DFT results

[r2SCAN on r2SCAN+rVV10 geometries] bare (100)-oriented germanium surface with asymmetric dimers in a primitive (2×2) pattern, surface Ge atom (bonded to 3 Ge, and to N of the adsorbate; 0.3 Å below the adsorbate-free surface's top heavy atom) beside reacted Ta(NMe2)5 (split into C8H24N4Ta (on Ge) and C2H6N (on Ge)), coverage 0.78 per nm² (remark: other products may be lower): ground-state partial charge on Ge from Bader analysis = 0.49 e, final-state Bader charge of Ge, including the core-hole charge = 0.26 e